First-principles data

With PET-MAD-S 1.6 (machine-learned potential), we obtain for MgScHf in P3m1 a volume of 23.4 Å³/atom. Calculations on Rb2SrCdCl6 in Fm-3m with PBEsol+D3(BJ) yield a mean electron mass of 0.37 m_e. Calculations on B3 beryllium telluride (uniaxial strain ε = -0.75% along [001]) with GFN1-xTB (tight binding) yield a volume of 21.4 Å³/atom. With DFT (PBEsol), we obtain for Ga2Se5 in I4/m a calculated band gap of 1.51 eV. Calculations on CaHN in Ama2 with HSE06 hybrid DFT yield a density of 2.767 g/cm³, a mean distance to the nearest neighbour of 1.503 Å and a mean distance from Ca to its 4 nearest neighbours of 2.450 Å. With rSCAN, we obtain for ScTi2N2 in Immm a density of states within about 0.2 eV of the Fermi level of 0.510 states/eV per atom. Calculations on Hg2Mg3ZnS6 in Cm with MACE-MPA-0 (machine-learned potential) yield a bulk modulus of 56 GPa. Calculations on Cr3Co6InGa2 in Immm with DFT (PBEsol) yield a net moment of 0.76 μB/atom.